Simulation summary

Crystal	Space group	Theory	Screening wave vector [Å⁻¹]
monoclinic Y2Si3O3N4	No. 4	a fit to the RPA's screening (on r²SCAN's bands)	1.42
chalcopyrite CuAlS2	I-42d	a fit to the RPA's screening (on r²SCAN's bands)	1.29
orthorhombic PbSO3	No. 62	a fit to the RPA's screening (on r²SCAN's bands)	1.33
10H-ZnS	No. 186	a fit to the RPA's screening (on r²SCAN's bands)	1.28